DFT results

[r2SCAN on HSE06 geometries] monoclinic HfO2, (N_O + Y_Hf) complex, charge +3, spin 1/2, on the O site with 3 Hf at a mean 2.08 Å, about C1 symmetry, nucleus: Hf with 7 O at 2.03 to 2.49 Å, 3.41 Å from the atom with the most spin (remark: the isotropic part lacks core polarization): isotropic ¹⁷⁷Hf hyperfine coupling a = 8.30 MHz, axial ¹⁷⁷Hf hyperfine coupling b (A∥ = a + 2b) = 1.21 MHz
[PBEsol (partly with r2SCAN force constants) + T-matrix and Boltzmann transport] cubic BP, Cr_B, 1E20 defects/cc, defect charge -1, free-carrier scattering off (remark: the same calculation in r2SCAN missed its lab check on dopants that give free carriers; from a small supercell, whose images affect the defect strongly): mean phonon-defect scattering rate from the force-constant change alone (1.5 THz) = 0.092 ns⁻¹, mean phonon-defect scattering rate from the force-constant change alone (2 THz) = 0.30 ns⁻¹, mean phonon-defect scattering rate from the force-constant change alone (3 THz) = 1.6 ns⁻¹, mean phonon-defect scattering rate from the force-constant change alone (4 THz) = 5.9 ns⁻¹, mean phonon-defect scattering rate from the force-constant change alone (6 THz) = 130 ns⁻¹, mean phonon-defect scattering rate from the force-constant change alone (8 THz) = 160 ns⁻¹